First-principles data

Within optB86b-vdW, SrCaCuGa in R3m (remark: doubtful: it includes the strain energy of another functional's geometry) is found to have a ΔE_f of -0.3 eV/atom.